amorphous In-Ga-Zn-O (In:Ga:Zn = 3:2:1), Ga atom (bonded to 4 O at 1.83 to 1.89 Å) (the higher in coupling of 2 such), defect-free, quenched sample 7 | HSE06 on r2SCAN geometries (remark: such values missed their lab check; a learned potential made the glass) | quadrupole coupling C_Q of ⁷¹Ga 16.7 MHz
Ca surface vacancy on C15 Al2Ca(100) (Ca-terminated), ideal cut, lowest-energy termination | PBEsol + transition-state theory with r2SCAN vibrations (remark: the same calculation in r2SCAN missed its lab check on pure metals' adatoms; this ideal face wouldn't be stable in equilibrium) | log10 of the defect's own diffusion coefficient in cm²/s at 300 °C (along the faster of two perpendicular surface axes) -13.9 | log10 of the surface mass-transport diffusivity δD in cm³/s at 100 °C (along the faster of two perpendicular surface axes, stoichiometric crystal) -34.1 | log10 of the surface mass-transport diffusivity δD in cm³/s at 300 °C (along the faster of two perpendicular surface axes, stoichiometric crystal) -25.8 | log10 of the surface mass-transport diffusivity δD in cm³/s at 400 °C (along the faster of two perpendicular surface axes, stoichiometric crystal) -23.5
CoCl2 on Si-terminated CoSi2(111) with 5.4 Co atoms per nm² preadsorbed, 1.12 nm² cell | r2SCAN+rVV10//rev-vdW-DF2 (remark: the same calculation in rev-vdW-DF2 missed its lab check on clean surfaces) | adsorption energy (negative if bound) -3.84 eV | change in adsorption energy from the clean surface (positive if weaker) -0.85 eV
NiSi2 (Fm-3m), F bound to the Si vacancy, F next to 1 Si and 1 Ni | r2SCAN meta-GGA | vibrational energy ħω of F in the fixed host (lowest of three modes) 21 meV | vibrational energy ħω of F in the fixed host (middle of three modes) 41 meV | vibrational energy ħω of F in the fixed host (highest of three modes) 63 meV
two-layer GaSe in parallel orientation (lower layer AbbA, upper layer BccB), at +4% biaxial strain, sites lettered from the bottom, anions in capitals | HSE06 on r2SCAN+rVV10 geometries (remark: not checked against measurements) | calculated band gap 1.52 eV
gaseous TeMe(NiPr2), name: (diisopropylamido)(methyl)tellurium | ωB97X-D3(BJ) | Te-C distance (center to ligand) 2.121 Å | Te-N distance 2.003 Å | C-Te-N angle 96 degrees
reaction Co(Me-amd)2* → Co(CH3NC(CH3)NCH2)(Me-amd)* + H* on Co/Si-terminated CoSi(100) precovered with 14.1 Si per nm², 1.56 nm² cell, Me-amd: N,N'-dimethylacetamidinate | r2SCAN+rVV10//rev-vdW-DF2 (remark: the same calculation in rev-vdW-DF2 missed its lab check on clean surfaces' barriers; the surface itself rearranges; the slab's lower magnetic state isn't used; may be bound too weakly, as this method favours another spin) | activation barrier from the adsorbed reactant 1.44 eV | energy of the transition state relative to the gas-phase reactant -2.39 eV
α-cristobalite SiO2(101) with 4.9 single silanols per nm², band of the Si-O stretch of O bonded to Al and Si (mixed with the Al-O stretch of O bonded to Al and Si; one mode per cell) at the reacting site after the step O-SiMe3* + AlMe3 → O-AlMe2* + SiMe4 (earlier: SiMe3(NMe2) binds at O-H and loses NMe2 as HNMe2), 1.6 nm² cell | GGA-PBEsol (remark: not checked against measurements; the product may have lower forms) | infrared intensity (per cell, field normal to the surface) 170 km/mol
elementary step CH2CHCCH* + * → CH2CHCC* + H* on Ni2Al3(10-11) with Al termination | harmonic transition-state theory on rev-vdW-DF2 (remark: this method missed its lab check on barriers) | log10 of the forward rate constant in s⁻¹ (200 °C) -1.9 | log10 of the forward rate constant in s⁻¹ (300 °C) 0.8 | log10 of the forward rate constant in s⁻¹ (400 °C) 2.7 | log10 of the backward rate constant in s⁻¹ (300 °C, per site at unit coverages) 3.1 | log10 of the reaction probability per collision from the gas (300 °C) 0.0
surface of amorphous InGaZnO4, initially clean, with HF adsorbed at an areal density of 3.4 nm⁻², 1.16 nm² cell | r2SCAN+rVV10 (remark: a rebuilt layer, which a real surface needn't reach; one patch of a glass that a learned potential made) | mean Bader charge before the modification (surface O bonded to 1 H of the added atoms) -1.22 e | mean Bader charge after the modification (surface O bonded to 1 H of the added atoms) -1.26 e | mean length of the intact back bonds to Ga, In, Zn before the modification (surface O bonded to 1 H of the added atoms) 1.887 Å | mean length of the intact back bonds to Ga, In, Zn after the modification (surface O bonded to 1 H of the added atoms) 1.971 Å
a-InZnO (In:Zn = 5:1), O atom (bonded to 4 In; 3.60 Å from the defect) at an O vacancy (charge 0; the missing O was bonded to 3 In; nearest metals In at 1.5 Å, In at 1.9 Å, In at 2.7 Å, In at 2.8 Å and Zn at 2.9 Å) | r2SCAN meta-GGA (remark: such values missed their lab check; a learned potential made the glass) | quadrupole coupling C_Q of ¹⁷O 2.05 MHz | field-gradient asymmetry η 0.79
inward diffusion of F at the Al-terminated NiAl(100) surface, the most weakly bound atom of an adsorbed layer of 10.6 F atoms/nm² (7 per cell), with the others left on the surface, from its most stable site up to 2.15 Å deep to that 2.15 to 4.3 Å deep | BEEF-vdW on rescaled rev-vdW-DF2 geometries (remark: not checked against measurements; run without spin, though it may be magnetic; not the effective barrier, as the route passes a lower minimum that would trap the atom) | energy of the saddle point relative to the starting site (without zero-point energy) 2.85 eV
a-GaZnO (Ga:Zn = 1:2), 11 O atoms (those within 4 Å of the defect) at interstitial H (charge -1; as H on metal; nearest metals Zn at 1.6 Å, Zn at 1.7 Å, Ga at 2.7 Å, Zn at 3.0 Å and Ga at 3.5 Å) | r2SCAN meta-GGA (remark: not checked against measurements; a learned potential made the glass; usually not the lowest form at this charge; includes a lasting rearrangement of the glass; without the cell's charged background, about 0.2 eV higher per unit of positive charge) | mean initial-state O 1s binding-energy shift (relative to the same atoms without the defect) -0.13 eV
Si-I, C_Si–Na_i complex, net spin 1 μB at charge 0 and 0 μB at charge -1 | HSE06 hybrid DFT (remark: one charge is never the lowest (negative U); the pair isn't bound at some charges; such values missed their lab check) | emission width at 0 K (electron capture at charge 0) 0.10 eV | emission width at 0 K (hole capture at charge -1) 0.10 eV
HCHO* → CH2* + O* on Rh(111) at an hfac precoverage of 1.3 nm⁻², 1.57 nm² cell, hfac: hexafluoroacetylacetonate | rev-vdW-DF2 (remark: this method missed its lab check on clean surfaces' barriers; any barrier to entering the layer is left out) | energy of the transition state relative to the gas-phase reactant -0.10 eV
reaction Ir(EtCp)(cod)(g) + 1/2 CH3OH(g) → Ir(s) + cod(g) + EtCpH(g) + 1/2 HCHO(g), EtCpH: 1-ethylcyclopentadiene, cod: 1,5-cyclooctadiene | RPBE//rev-vdW-DF2 (remark: this method missed its lab check, putting depositions too far uphill) | electronic reaction energy 0.10 eV | reaction free energy with each gas at 1 bar (200 °C) -0.96 eV | reaction free energy with each gas at 1 bar (300 °C) -1.17 eV | reaction free energy with each gas at 1 bar (400 °C) -1.37 eV